{"compound": "ligand-exchange pathway from MoBr₄ + SiCl₄ to MoBr₃Cl + SiBrCl₃ in the gas phase", "method": "r²SCAN-D4//ωB97X-D3(BJ)", "remark": "not checked against measurements; a lower saddle may exist", "ΔH‡(298 K) relative to separated reactants on the triplet surface [kJ/mol]": 111.7}
{"compound": "single Fe adatom on clean tetragonal W₂N(001) (β-Mo₂N structure)", "method": "rev-vdW-DF2", "remark": "the adatom is metastable, as it's lower once it enters or rearranges the surface; the surface is metastable, as it has a lower form", "nearest-neighbour distance to W at the preferred adsorption site [Å]": 2.54, "height above the topmost atom of the clean surface at the most stable adsorption site [Å]": 1.20, "q_Bader at the most stable adsorption site [e]": -0.11, "size of the adatom's Hirshfeld spin moment at its lowest-energy binding site [Bohr magnetons]": 2.87}
{"compound": "monoclinic HfO2", "space_group": "P21/c", "system": "Zr on Hf's site next to interstitial N, charge +1, atom: N with 2 O at 1.46 to 1.51 Å, 1 Zr at 2.16 Å and 1 Hf at 2.45 Å, part of the defect", "method": "PBEsol ΔSCF on r²SCAN geometries", "remark": "such values missed their lab check", "N 1s binding energy minus that of nitrogen substituting for oxygen in charge state -1 [eV]": 5.34}
{"compound": "Al(C₂H₅)I₂* → Al(C₂H₅)I* + I* step on the (001) face of Al/Cu-terminated η2-CuAl, indexed with b < c < a", "method": "rev-vdW-DF2", "Al–I distance in the transition state, breaking bond [Å]": 3.45, "ν‡ (magnitude of the imaginary frequency, fixed slab) [cm-1]": 35, "total net Bader charge of the adsorbed species in the TS geometry [e]": -0.45, "zero-point energy correction to the forward activation energy [eV]": -0.01}
{"compound": "a-In–Ga–Zn–O with cation ratio In:Ga:Zn = 3:1:1", "system": "In atom (bonded to 6 O at 2.10 to 2.28 Å), pristine, quenched model 7", "method": "r²SCAN with semicore states", "remark": "such values missed their lab check, which had only other elements; a learned potential made the glass", "¹¹⁵In quadrupolar coupling constant C_Q [MHz]": 203}
{"compound": "a-In–Ga–Zn–O with cation ratio In:Ga:Zn = 5:1:3", "system": "In atom (bonded to 5 O; 3.95 Å from the defect) at an O vacancy with one H 3.7 Å away (charge +1; as H on metal; the missing O was bonded to 3 In and 1 Zn; the metals nearest to the vacant site are Zn at 1.6 Å, In at 2.1 Å, In at 2.6 Å, Zn at 3.0 Å and In at 3.0 Å)", "method": "HSE06 on r²SCAN geometries", "remark": "such values missed their lab check, which had only other elements; a learned potential made the glass", "¹¹⁵In quadrupolar coupling constant C_Q [MHz]": 230}
{"compound": "initially bare β-Si3N4(10-10), then modified (added HF: 0.8 per nm²)", "system": "recoil ejection of SiF from the surface, COM kick to SiF along the outward normal, E_recoil = 15.37 eV, 3 Si-N bonds to slab, group's Si at depth 1.58 Å from topmost atom, A_cell = 1.32 nm², T = 0 K, one run", "method": "r²SCAN molecular dynamics", "height gain of the SiF after 6.87 fs [Å]": 0.53, "height gain of the SiF after 14.23 fs [Å]": 1.01, "height gain of the SiF after 24.31 fs [Å]": 1.51, "height gain of the SiF after 37.81 fs [Å]": 2.03, "height gain of the SiF after 52.81 fs [Å]": 2.51, "height gain of the SiF after 72.31 fs [Å]": 3.00}
{"compound": "(2×1)-reconstructed Si(100) surface with one H per dimer atom, of which 1.7 per nm² are then replaced with I", "system": "recoil ejection of SiI from the surface, recoil group: whole SiI, direction: outward normal, Si-Si bonds to surface: 3, depth of group's Si below highest atom: 2.28 Å, cell: 1.18 nm², temperature: 0 K", "method": "PBEsol on r²SCAN geometries", "remark": "the same calculation in r2SCAN missed its lab check on differences between elements' cohesive energies", "unrelaxed removal energy of neutral SiI (all atoms fixed) [eV]": 6.44}
{"compound": "bilayer of GaSe-type GaInS2 (S-Ga-In-S from the bottom) on SnS2 in AbC AbbA stacking", "system": "stacking listed bottom to top, anions in uppercase, layers strained to a common in-plane lattice constant", "method": "rev-vdW-DF2 with spin-orbit coupling", "remark": "not checked against measurements", "vacuum-aligned VBM (upper-side vacuum as zero, at 0.28 of the Γ-to-K path) [eV]": -6.660, "fraction of the VBM state localized on layer 1 from the bottom [%]": 12, "fraction of the VBM state localized on layer 2 from the bottom [%]": 88, "M-point conduction-band minimum (CBM) measured from the upper-surface vacuum level [eV]": -5.783, "layer-projected weight of the conduction band minimum (CBM) on layer 1 from the bottom [%]": 96, "layer-projected weight of the conduction band minimum (CBM) on layer 2 from the bottom [%]": 4}
{"compound": "oxygen interstitial in low-density a-InGaZnO₄ with a density of 5.53 g cm⁻³", "system": "at a site where it rests at charge 0 as a peroxide ion, with O bonded to Zn at 2.00 Å, In at 2.16 Å, and O bonded to Zn at 2.06 Å, Zn at 2.11 Å, In at 2.28 Å", "method": "DD-PBE0", "remark": "a learned potential made the glass; not checked against measurements, and a related check on crystals missed; one site in one model; includes a lasting rearrangement of the glass", "charge-state transition level (-2/0) under the CBM [eV]": 1.37, "charge-state transition level (-2/0) referenced to the VBM [eV]": 2.31}
{"compound": "Cu", "space_group": "Fm3̄m", "system": "(111) cleavage through a layer of substitutional Mn on Cu sites, Mn coverage of the plane 18.09 atoms nm⁻² or 1 per primitive 1×1 cell, no net cell charge, cleavage through a 2.06 Å interlayer gap", "method": "PBEsol on rescaled r²SCAN geometries", "remark": "not checked against measurements", "ideal work of separation to form two relaxed surfaces [J/m²]": 4.17}
{"compound": "rearranged amorphous SiO₂ with free OH groups after adsorption of 5.5 HCl/nm²", "system": "reaction HCl(g) → HCl(surface, split or whole), surface unit cell of 1.45 nm²", "method": "r²SCAN+rVV10", "remark": "not checked against measurements; a rebuilt layer, which a real surface needn't reach; its edge-sharing tetrahedra may be unusually reactive; one patch of a glass that a learned potential made", "average reaction energy from zero to this coverage [eV]": -0.82, "mean reaction energy between 4.1 nm⁻² and this coverage [eV]": -0.41}
{"compound": "the aqueous reaction NH2OH + H16Si10 (SMILES [SiH2]1[SiH]2[SiH2][SiH]3[SiH2][SiH]1[SiH2][SiH]([SiH2]2)[SiH2]3) → H19NOSi10 (SMILES NO[SiH2][SiH]1[SiH2][SiH]2[SiH2][SiH2][SiH2][SiH]([SiH2]1)[SiH2]2)", "system": "undissociated molecules at 1 mol/L in pure water, no explicit solvent", "method": "ωB97M-V/C-PCM//B3LYP-D4", "remark": "checked against only a few measurements", "G(products) − G(reactants) at 25 °C [kJ/mol]": -21.0}
{"compound": "InP", "system": "complex of Mg replacing In and O replacing P, charge 0, atom: O with 1 Mg at 2.09 Å and 3 In at 2.33 Å, part of the defect", "method": "PBEsol ΔSCF on r²SCAN geometries", "remark": "such values missed their lab check; one k-point can split like atoms by about 0.3 eV", "O 1s binding energy minus that of oxygen substituting for phosphorus in charge state +1 [eV]": -0.18}
{"compound": "α-quartz GeO₂", "system": "Y replacing Ge, M_tot = 1 μ_B at q = 0, M_tot = 0 μ_B at q = -1", "method": "HSE06 hybrid DFT", "remark": "the same atoms are lower as another defect", "charge-state transition level (-1/0) referenced to the VBM [eV]": 1.78, "charge-state transition level (-1/0) under the CBM [eV]": 3.80}
{"compound": "ordered Hf₀.₅Zr₀.₅O₂", "space_group": "Pc", "system": "Ge replacing Hf, M_tot = 0 μ_B at q = 0, M_tot = 1 μ_B at q = -1", "method": "HSE06 hybrid DFT", "remark": "one charge is never the lowest (negative U); one vibration describes it poorly; the host also self-traps holes; from an extrapolated curve; such barriers missed their lab check, and real ones can be far lower", "Marcus barrier height for hole trapping at the defect with charge -1 [eV]": 0.76}
{"compound": "m-ZrO₂", "system": "complex of Ga replacing Zr and Ga replacing Zr, energetically preferred configuration in each charge state", "method": "HSE06 hybrid DFT", "remark": "not checked against measurements", "V_rel (q = 0) [Å³]": -1.4, "slope of the defect formation energy versus biaxial strain in the (001) plane (tensile positive) for charge state 0 [meV/%]": 158, "strain derivative of the defect formation energy under uniaxial tension along [100], charge state 0 [meV/%]": 43}
{"compound": "a-In–Ga–Zn–O with cation ratio In:Ga:Zn = 3:2:1", "system": "In atom (bonded to 5 O at 2.11 to 2.15 Å), pristine, quenched model 3", "method": "LAK on r²SCAN geometries", "remark": "such values missed their lab check, which had only other elements; a learned potential made the glass", "¹¹⁵In quadrupolar coupling constant C_Q [MHz]": -158}
{"compound": "the product complex of the gas-phase protolysis Hf(N(CH3)2)4 + (CH3)3CNH2 → Hf((CH3)3CNH)(N(CH3)2)3 + HN(CH3)2", "system": "singlet", "method": "ωB97X-D3(BJ)", "hydrogen–nitrogen distance for the bond that the reaction forms [Å]": 1.02, "Mayer bond order for the hydrogen–nitrogen bond established in the course of the reaction": 0.94}
{"compound": "interstitial H in amorphous In-W-Zn oxide (In:W:Zn = 3:1:2)", "system": "mean over sites", "method": "DD-PBE0 + transition-state theory with r²SCAN prefactors", "remark": "a learned potential made the glass; not checked against measurements", "log10 proton hopping rate [s⁻¹], lowest-Ea jump to a neighboring O, charge +1, 100 °C": 4.1, "log10 proton hopping rate [s⁻¹], lowest-Ea jump to a neighboring O, charge +1, 250 °C": 6.6, "log10 proton hopping rate [s⁻¹], lowest-Ea jump to a neighboring O, charge +1, 400 °C": 8.0}
{"compound": "wurtzite AlN", "space_group": "P63mc", "system": "O on N's site next to Zr on Al's site, charge -1, spin 1/2, about Cs symmetry, nucleus: Al with 3 N at 1.93 to 1.96 Å, 2.7 Å from the atom with the most spin", "method": "r²SCAN on HSE06 geometries", "remark": "the isotropic part lacks core polarization", "²⁷Al isotropic hyperfine coupling constant [MHz]": -107, "axial part b of the aluminum-27 hyperfine interaction (A∥ = A_iso + 2b) [MHz]": -6.53}
{"compound": "hydroxylated β-Ga2O3(010), with 5.8 terminal OH and 5.8 bridging OH per nm²", "system": "reaction O-H* + SiH3(NiPr2) → O-SiH3* + HNiPr2 (first ligand exchange), 1.37 nm² cell", "method": "RPBE//r²SCAN+rVV10", "remark": "not checked against measurements; other bonds change too", "ΔE from infinitely separated reactants to infinitely separated products [eV]": -0.43, "reaction energy from isolated reactants to adsorbed products (before desorption) [eV]": -0.13, "energy change on desorption of the product molecule (adsorbed → gas) [eV]": -0.30}
{"compound": "ZnO", "system": "complex of Li replacing Zn and Mg replacing Zn, charge 0, spin 1/2, about Cs symmetry, nucleus: Zn with 4 O at 1.94 to 2.01 Å, 2.01 Å from the atom with the most spin, mean of 2 alike", "method": "PBEsol on HSE06 geometries", "remark": "another electronic state than HSE06's; the isotropic part lacks core polarization", "isotropic part of the zinc-67 hyperfine coupling [MHz]": -9.99, "b(⁶⁷Zn) (hyperfine convention A∥ = a + 2b) [MHz]": -1.77}
{"compound": "interstitial Co in amorphous HfAl₂O₅", "system": "+2 charge state, average over supercells", "method": "r2SCAN meta-GGA", "remark": "a learned potential made the glass", "QTAIM charge of Co at the start of migration [e]": 1.31, "total magnetisation at the starting point of the migration path [Bohr magnetons]": 3, "nearest-neighbour distance of Co in the initial state of migration [Å]": 1.92, "deformation energy of the glass, initial site of the hop [eV]": 2.23}
{"compound": "TiSi₂", "space_group": "Cmcm", "system": "Fe diffusion via vacancies, on the Ti site, paired with a V_Ti, axes a < c < b", "method": "r2SCAN meta-GGA", "Bader charge on Fe in the most stable configuration [e]": 0.25, "magnetic moment of Fe in the lowest-energy state [Bohr magnetons]": 2.32, "relaxation volume in the lowest-energy state [Å³]": -8.0, "closest Fe-Si contact in the lowest-energy structure [Å]": 2.49}
{"compound": "MgAl₂O₄ spinel", "space_group": "Fd3̄m", "system": "interstitial Pd", "method": "r²SCAN with HSE06 band edges", "remark": "a lower state may be missing; the guest may have taken a host atom's site; less sure for a partly filled d or f shell; an unsure finite-size correction; the host's gap may be too narrow", "charge-state transition level (+3/+4) referenced to the VBM [eV]": 1.31, "charge-state transition level (+3/+4) under the CBM [eV]": 5.87}
{"compound": "amorphous In-Ga-O with In:Ga = 1:5", "system": "Ga atom (with a share of the trapped electrons; neighbours O at 1.86, 1.93 and 1.98 Å; nearest metal Ga at 2.44 Å; 1.39 Å from the defect) at an O vacancy with one H 3.0 Å away (charge -1; as H on metal; the missing O was bonded to 3 Ga; the metals nearest to the vacant site are Ga at 1.4 Å, Ga at 1.7 Å, Ga at 2.2 Å, Ga at 3.5 Å and Ga at 3.5 Å)", "method": "r2SCAN meta-GGA", "remark": "such values missed their lab check; a learned potential made the glass; metals trap two of the electrons, and in HSE06 such forms are almost never as stable as charge +1; includes a lasting rearrangement of the glass; the sign means little, as η is near 1", "⁷¹Ga quadrupolar coupling constant C_Q [MHz]": -20.4, "ηQ": 0.93}
{"compound": "GaN", "system": "complex of S replacing N and interstitial H, M_tot = 0 μ_B at q = +2, M_tot = 1 μ_B at q = +1", "method": "HSE06 hybrid DFT", "remark": "one charge is never the lowest (negative U); the pair isn't bound at some charges; such barriers missed their lab check, and real ones can be far lower", "classical thermal barrier for hole capture from the 1D configuration-coordinate model, starting charge state +1 [eV]": 1.72}
{"compound": "reaction MoH* → Mo* + H* on Mo/Si-terminated tetragonal MoSi2(110)", "method": "harmonic transition-state theory on optB88-vdW//rev-vdW-DF2", "remark": "the same calculation in rev-vdW-DF2 missed its lab check on barriers", "base-10 logarithm of the forward reaction rate constant in s⁻¹ at 200 °C": 9.7, "base-10 logarithm of the forward reaction rate constant in s⁻¹ at 300 °C": 10.3, "base-10 logarithm of the forward reaction rate constant in s⁻¹ at 400 °C": 10.7, "log10 of the reverse rate constant in s⁻¹ at 300 °C, per site at unit coverages": 12.3}
{"compound": "gaseous Pt(NH2)(acac)", "system": "name: (acetylacetonato)(amido)platinum", "method": "binary-encounter-Bethe (BEB) theory on G0W0 levels//ωB97X-D3(BJ)", "remark": "not checked against measurements", "total electron-impact ionization cross section at 10 eV [Å²]": 0.922, "total electron-impact ionization cross section at 12 eV [Å²]": 2.50, "total electron-impact ionization cross section at 15 eV [Å²]": 5.24, "total electron-impact ionization cross section at 20 eV [Å²]": 10.8, "total electron-impact ionization cross section at 30 eV [Å²]": 18.7, "total electron-impact ionization cross section at 50 eV [Å²]": 25.3}
{"compound": "a-In–Ga–Zn–O with cation ratio In:Ga:Zn = 3:1:2", "system": "interstitial H (charge 0; as H on metal; nearest metals Zn at 1.9 Å, In at 2.1 Å, In at 2.4 Å, Zn at 2.8 Å and In at 3.3 Å)", "method": "HSE06 hybrid DFT", "remark": "not checked against measurements; a learned potential made the glass; the structure isn't a minimum in HSE06", "energy of this form relative to the mean of the charge states either side, positive when it is never stable, counting only the hydride at -1 [eV]": 2.33}
{"compound": "amorphous SnO2", "system": "reaction Sn-O + CH3OH → Sn-OCH3 + H-O of one molecule with one Sn-O bond, mean over 3 typical bonds", "method": "r²SCAN on r²SCAN+rVV10 geometries", "remark": "the same calculation in r2SCAN+rVV10 missed its lab check on reaction energies; a learned potential made the glass; the search is unsure in glasses with a metal; many such bonds gave no path; at some sites the attacked bond doesn't fully break; at some sites it includes a lasting rearrangement of the glass", "reaction energy relative to the gas-phase molecule and the pristine glass (negative = exothermic) [eV]": 3.41}